Sr2Au [I4/mcm] by r2SCAN → resistivity times mean free path, ρλ (along c) 18.11 10⁻¹⁶ Ω m²
zinc-blende MgSe [F-43m], biaxial ε_∥ = +2.4%, (111) plane by r2SCAN → energy relative to the unstrained cell 8.470 meV/atom, mean in-plane stress, positive in tension 2.131 GPa
TaAu3 [P4/mmm] by HSE06 → volume 17.4 Å³ per atom
AgIn3As2S2 [P-4m2], 4.5 GPa by HSE06 → calculated band gap 0.87 eV